First-principles data

ordered Ge$_{0.375}$Sn$_{0.125}$Si$_{0.5}$ in Cm, no. 8 by rSCAN (remark: doubtful: it includes the strain energy of another functional's geometry) → enthalpy of mixing ΔH$_{mix}$ from the I$\bar{4}$2m end members Ge$_3$Si$_5$ and Ge$_3$Sn$_5$ 32.80 meV atom⁻¹
ordered Ge$_{0.375}$Sn$_{0.5}$Si$_{0.125}$ in I$\bar{4}$2m, no. 121 by OFR2 (remark: doubtful: it includes the strain energy of another functional's geometry) → enthalpy of mixing ΔH$_{mix}$ from the I$\bar{4}$2m end members Ge$_3$Si$_5$ and Ge$_3$Sn$_5$ 26.31 meV atom⁻¹